Simulation summary

Crystal  Space group  Case  Functional  Remark  Result
interstitial O in amorphous In-Ga-Zn oxide (In:Ga:Zn = 4:2:3)  -  at a site where it rests at charge 0 as a peroxide ion, with O bonded to Ga at 1.96 Å, In at 2.19 Å, and O bonded to In at 2.09 Å, Zn at 2.19 Å, In at 2.64 Å  DD-PBE0  a learned potential made the glass; not checked against measurements, and a related check on crystals missed; one site in one model; includes a lasting rearrangement of the glass  E_CBM - E(0/2-) 1.40 eV; E(0/2-) - E_VBM 1.82 eV
amorphous phase of In-Ga-Zn-O with 2:2:1 cation stoichiometry  -  O atom (bonded to 1 In and 2 Zn; 2.79 Å from the defect) at interstitial H (charge -1; as H on metal; nearest metals In at 1.9 Å, In at 2.0 Å, Zn at 2.5 Å, Ga at 2.7 Å and Zn at 3.1 Å)  DFT-r2SCAN  such values missed their lab check; a learned potential made the glass; usually not the lowest form at this charge; includes a lasting rearrangement of the glass  ¹⁷O NMR quadrupolar coupling parameter C_Q 5.44 MHz; quadrupole asymmetry parameter η 0.46
pair of neutral Rh and Cd atoms in vacuum  -  ΔE = E_pair − ΣE_atom, lowest electronic state identified  scalar-relativistic LDA  not checked against measurements  E_int at R = 1.4 Å 39.17 eV; E_int at R = 1.5 Å 24.71 eV; E_int at R = 1.6 Å 15.19 eV; E_int at R = 1.8 Å 4.877 eV; E_int at R = 2 Å 0.541 eV; E_int at R = 2.2 Å -1.220 eV
the aqueous oxidation of the Si-Ge bond of Si(GeH3)(OH)2-GeH3 (a cluster model of SiGe) by H2O2 with HF  -  3 further explicit waters, etchant at 1 mol/L, its parts already together, multistep oxidation  ωB97M-V/C-PCM//B3LYP-D4  this method missed its lab check; ωB97M-V's barriers for Ge and SiGe are far above those from measured etch rates  ΔG‡ at 25 °C (maximum rise in G from the reactants or any prior minimum) 85.7 kJ mol⁻¹; log10(k_Eyring/s⁻¹) per bond at 25 °C with 1 mol/L pre-associated etchant -2.2
the gas-phase dissociation n-C3F7OCH3⁺ (in loosely held pieces) → n-C3F7⁺ + OCH3  -  parent molecule: heptafluoropropyl methyl ether  ωB97M-V//ωB97X-D3(BJ)  not checked against measurements  reaction energy for dissociation at 0 K 2.33 eV
ZrF3(OH)2(H2O)⁻ (aq)  -  octahedral structure, 2S + 1 = 1  ωB97M-V/SMD//B3LYP-D4 with no outer waters  -  Zr charge in Knizia's intrinsic atomic orbital scheme 1.79 e; average intrinsic atomic orbital (IAO) charge per F ligand -0.63 e; net charge of the inner-sphere water molecule in the intrinsic atomic orbital basis 0.15 e; average net charge per OH⁻ ligand from IAO population analysis -0.52 e; most positive H atomic charge (IAO) 0.433 e
gas-phase PbOF2 fragmenting into PbOF and atomic fluorine  -  -  PBE0-D3(BJ)//ωB97X-D3(BJ)  not checked against measurements  BDE at 0 K 2.09 eV
gaseous TaCp(CO)4  -  -  PBE0-D3(BJ)  -  electric dipole moment 4.55 D; ε_HOMO -6.04 eV; calculated energy gap between the HOMO and LUMO 4.44 eV; zero-point vibrational energy 309.6 kJ mol⁻¹; S° at 298 K 502 J/(mol K)
dissociative electron attachment to gas-phase AlHF yielding F⁻ and AlH  -  -  PBE0-D3(BJ)//ωB97X-D3(BJ)  not checked against measurements  0 K thermochemical limit for the reaction 2.04 eV
gaseous IrF3Cl⁻  -  triplet, anion of: chlorotrifluoroiridium  ωB97X-D3(BJ)  -  shortest centre–ligand Ir–F bond distance 1.867 Å; largest Ir–F separation between centre and ligand 1.946 Å; Ir–Cl distance 2.297 Å; smallest Cl–Ir–F valence angle 91 °; widest Cl–Ir–F angle 180 °; smallest angle subtended at iridium by two bonded fluorine atoms 89 °
free-standing HfO2 slab (parent phase: polar orthorhombic Pca21, orientation: (001), cation layers: 6)  -  polarization along c, per 26 Å² cell: 4 H2O on each side, 1 H⁺ removed from the positive side and added to the negative side  r²SCAN+rVV10  not checked against measurements  Δd_1,2/d_bulk (cation layers counted from the positive-polarization face) -0.2 %; Δd_2,3/d_bulk (cation layers counted from the positive-polarization face) -0.5 %; Δd_3,4/d_bulk (cation layers counted from the positive-polarization face) -0.2 %; Δd_4,5/d_bulk (cation layers counted from the positive-polarization face) 0.0 %; Δd_5,6/d_bulk (cation layers counted from the positive-polarization face) -0.8 %
the gas-phase silylation Pt(CH2CHCH2)2 + SiH4 → Pt(CH2CHCH2)(SiH3) + CH3CHCH2  -  -  transition-state theory with Eckart tunneling on PBE0-D3(BJ)//ωB97X-D3(BJ)  not checked against measurements; part of the path wasn't followed, so the barrier may be higher; the pair may be trapped as a complex  log₁₀[k_∞(100 °C)/(cm³ molec⁻¹ s⁻¹)] -16.9; log₁₀[k_∞(200 °C)/(cm³ molec⁻¹ s⁻¹)] -15.9; log₁₀[k_∞(300 °C)/(cm³ molec⁻¹ s⁻¹)] -15.2; log₁₀[k_∞(400 °C)/(cm³ molec⁻¹ s⁻¹)] -14.7
fluorinated wurtzite ZnO(10-10), with 11.9 F per nm²  -  band of the Zn-F stretch of F bonded to two Zn (mixed with the antisymmetric Zn-F stretch of F bonded to two Zn; antisymmetric Zn-F stretch of F bonded to three Zn; one mode per cell), slab model with a cell area of 1.3 nm²  DFT-PBEsol  -  mean length of the bonds involved in the stretch 1.945 Å
Pb2ZrTiO6  R3m  H atom occupying an O lattice site (HO), site 9b, coordination 1 Ti + 1 Zr, d_avg = 2.05 Å  DFT-HSE06  -  nearest-neighbour distance d_NN of H (neighbour: Ti), charge +1 2.14 Å; off-center distance of the H dopant, charge state +1 0.09 Å; nearest-neighbour distance d_NN of H (neighbour: Ti), charge 0 2.01 Å; off-center distance of the H dopant, charge state 0 0.07 Å; nearest-neighbour distance d_NN of H (neighbour: Ti), charge -1 2.03 Å; off-center distance of the H dopant, charge state -1 0.60 Å
rock-salt YSe  -  relaxed using the r2SCAN functional  r²SCAN + spin-orbit coupling + Boltzmann transport with a constant mean free path  the same calculation in r2SCAN missed its lab check; the lattice has imaginary phonons at 295 K in one or more functionals  ordinary R_H at 295 K (low-field limit, negative if electron-like) -2.34 ×10⁻¹⁰ m³/C
CuBi  Pmma  DFT-r2SCAN optimised structure, b_0 < a_0 < c_0  LAK  without dispersion, so weakly bound layers or chains may lie too far apart  resistivity–mean free path product for transport along a, constant-λ approximation 12.3 ×10⁻¹⁶ Ω m²; (ρ₀λ)_b, constant mean free path 16.4 ×10⁻¹⁶ Ω m²; product of bulk resistivity and electron mean free path for current along c, with constant mean free path 100 ×10⁻¹⁶ Ω m²; ratio λ/⟨σ⟩ of mean free path to direction-averaged conductivity (constant λ) 19.6 ×10⁻¹⁶ Ω m²
amorphous Al2O3 with 7.2 OH per nm², carrying the product of Mo(cht)(CO)3 → Mo(cht)(CO)2* + CO  -  reaction Mo(cht)(CO)2* + H2 → Mo(cht)(CO)2(H2) (which leaves the surface), 1.11 nm² periodic slab model  ωB97M-V//r²SCAN+rVV10  not checked against measurements; one patch of a glass that a learned potential made; the slab has a lower form  activation barrier from the adsorbed state 0.86 eV; saddle-point energy relative to the isolated reactants 0.70 eV; reaction energy from the separated reactants to the adsorbed products 0.26 eV; overall reaction energy, separated reactants to separated products 1.35 eV; product desorption energy 1.09 eV
As2Se3 glass  -  reaction As-As + H2O → As-OH + H-As of one molecule with one As-As bond, at one 2.57 Å bond picked for a low transition state and for a low product, with the attacked As bonded to 2 Se and 1 As, and the leaving As to 2 Se and 1 As at angles of 97° and 98° to the bond  r²SCAN+rVV10  this method missed its lab check on reaction energies; a learned potential made the glass  overall reaction energy from the free gas molecule and guest-free glass to the product (negative if downhill) 0.28 eV
pair of neutral Be and Rh atoms in vacuum  -  beryllium projectile, rhodium target at rest, energies in the laboratory system, classical scattering by the repulsive branch of the lowest state identified  scalar-relativistic r²SCAN  not checked against measurements  stopping cross section due to elastic nuclear collisions at 109 eV 34.3 eV Å²; stopping cross section due to elastic nuclear collisions at 326 eV 57.6 eV Å²; stopping cross section due to elastic nuclear collisions at 1088 eV 86.5 eV Å²; stopping cross section due to elastic nuclear collisions at 3263 eV 109 eV Å²
gaseous TiCpMe2⁺  -  singlet, cation of: (cyclopentadienyl)dimethyltitanium  ωB97X-D3(BJ)  -  shortest centre–ligand Ti–C bond distance 2.011 Å; largest Ti–C separation between centre and ligand 2.319 Å; C-Ti-C bond angle 106 °; C–Ti–Cg angle (Cg = Cp ring centroid) 115 °
Na-substituted SrTiO3 perovskite (2 Na replacing Sr, 1 O vacancy, 4-f.u. cell)  -  minimum-energy configuration among those sampled, fully optimized, Cm symmetry, a ≤ b ≤ c in pseudocubic notation  PBEsol on r²SCAN+rVV10 geometries  not checked against measurements  mean Born dynamical charge of sodium in the a direction 1.05 e; average Z*_bb(Na) 1.02 e; mean Z*_cc(Na) 1.16 e; mean Born dynamical charge of strontium in the a direction 2.44 e; average Z*_bb(Sr) 2.65 e; mean Z*_cc(Sr) 2.53 e
an isolated pair of neutral S and Rb atoms  -  lowest electronic state found, head-on collision, by centre-of-mass energy  scalar-relativistic LDA  not checked against measurements  r_min(E = 1 eV) 1.906 Å; r_min(E = 3 eV) 1.799 Å; r_min(E = 10 eV) 1.583 Å; r_min(E = 30 eV) 1.322 Å; r_min(E = 100 eV) 1.042 Å; r_min(E = 300 eV) 0.771 Å
an adlayer of EtCp on Al-terminated RuAl(100)  -  1.61 nm² cell  rev-vdW-DF2  -  φ (coverage 0.6 nm⁻²) 3.39 eV; layer-averaged Bader charge of the adsorbates at a surface density of 0.6 nm⁻² -0.82 e; φ (coverage 1.2 nm⁻²) 3.37 eV; layer-averaged Bader charge of the adsorbates at a surface density of 1.2 nm⁻² -0.82 e; φ (coverage 1.9 nm⁻²) 3.41 eV; layer-averaged Bader charge of the adsorbates at a surface density of 1.9 nm⁻² -0.81 e
amorphous In-Ga oxide (In:Ga = 1:1)  -  O atom (bonded to 2 In and 1 Ga; 3.12 Å from the defect) at interstitial H (charge -1; as H on metal; nearest metals Ga at 1.6 Å, Ga at 2.5 Å, Ga at 2.5 Å, In at 2.9 Å and Ga at 3.2 Å)  DFT-r2SCAN  such values missed their lab check; a learned potential made the glass; usually not the lowest form at this charge  ¹⁷O NMR quadrupolar coupling parameter C_Q 5.64 MHz; quadrupole asymmetry parameter η 0.39
loss of one H atom from adsorbed CHCHCHO to the Cu(111) surface, leaving CHCHCO* and H*  -  -  harmonic transition-state theory on r²SCAN+rVV10//rev-vdW-DF2  the same calculation in rev-vdW-DF2 missed its lab check on barriers  log10(k_1/s⁻¹), forward step, T = 200 °C 5.8; log10(k_1/s⁻¹), forward step, T = 300 °C 7.1; log10(k_1/s⁻¹), forward step, T = 400 °C 8.0; log10 k_b (s⁻¹ per site, unit coverages) at 300 °C 9.4
perovskite-type NaTaO3  -  (001) film at +3% biaxial strain, space group Cc, pseudocubic axes a ≤ b  DFT-PBEsol  the same calculation in r2SCAN+rVV10 missed its lab check; the cell is polar, so this may be a frozen ferroelectric's response; r2SCAN+rVV10 missed a lab check of how strain shifts anatase's soft mode; the soft mode is very sensitive to the pseudopotentials  soft-mode frequency ω_s in the a direction 61 cm⁻¹; frequency of the soft mode polarized along b 61 cm⁻¹; frequency of the c-polarised soft phonon 45 cm⁻¹; Δε_soft/ε_ion along a 0.41; ratio of the soft-mode dielectric strength to the ionic permittivity along b 0.42; soft-mode fraction of the ionic dielectric tensor component ε_ion,cc 0.30
a free-standing (001) film of 2 cation layers cut from polar orthorhombic (Pca21) Hf0.5Zr0.5O2  -  polar axis c, Hf and Zr in alternate planes, with 2 × (O replaced by 2 F) on each face per 26 Å² cell, faces named by its polarization as cut  r²SCAN+rVV10  not checked against measurements; the film left that phase as it relaxed, and what it became depends on the search  area-normalized excess energy ΔE/2A (average of both faces, relative to the crystal and free HF and H2O at 0 K) -1.450 J m-2; E_rel w.r.t. bulk monoclinic P21/c, HF(g) and H2O(g) at 0 K -1157.0 meV per cation; vacuum-level shift on going from the negatively to the positively polarised face 0.00 eV
HF attack on Si(OH)3-CH2SiH3 (a cluster representing SiC or SiCO) in water leading to Si–C cleavage  -  no further explicit waters, etchant at 1 mol/L, a second alternative to the lowest path found, dissociative path  DLPNO-CCSD(T)/CBS//B3LYP-D4 plus ωB97M-V/SMD solvation  this method missed its lab check  ΔG‡ at 25 °C (maximum rise in G from the reactants or any prior minimum) 174.3 kJ mol⁻¹
OH/4H-SiC(0001) (one adsorbate on each top Si) after OH → F substitution at 6.1 nm⁻²  -  removal of one surface atom as SiF(g), in-plane supercell area: 0.98 nm2  r²SCAN+rVV10  not checked against measurements; an upper bound; on the hexagonally stacked one of this polytype's two terraces; the starting surface has a lower form  energy required for removal at the least strongly held site found, any ligands being taken from the surface 9.69 eV
bare Mo(110)  -  H2O adsorbed on a full inhibitor layer of butanal (bound by butanal → C4H7O* + ½ H2; 5.9 per nm²), 1.54 nm² cell, gas at 10 Pa  transition-state theory on r²SCAN+rVV10  this method missed its lab check on layers' densities and losses; the reference surface relaxed to a lower form  log10 of the equilibrium fractional coverage by the intact molecule at 250 °C, ignoring reactions -9.2
La on Ti's site in a stack of monoclinic HfO2(010) between TiN(001) electrodes with 3.7 more O per nm²  -  in the electrode's outer plane at interface 1, at a site bonded to 5 N + 1 O, 9.4×10¹³ per cm²  DFT-r2SCAN  one site in one model; not checked against measurements  E^f(E_F = E_F,electrode) with μ_La from dhcp La and μ_Ti from hcp Ti 1.91 eV
Sr/Ge co-substituted wurtzite GaN with cation-site fractions of 25% Sr and 25% Ge  -  zero pressure, one Ga24Sr12Ge12N48 SQS  r²SCAN+rVV10  the gap is narrow, which makes responses unsure  mean basal-plane Born effective charge of Ga (⊥ c) 2.74 e; mean Born dynamical charge of Ga along [0001] or [001] (c axis) 2.82 e; mean basal-plane Born effective charge of Sr (⊥ c) 2.32 e; mean Born dynamical charge of Sr along [0001] or [001] (c axis) 2.38 e; mean basal-plane Born effective charge of Ge (⊥ c) 3.20 e; mean Born dynamical charge of Ge along [0001] or [001] (c axis) 3.13 e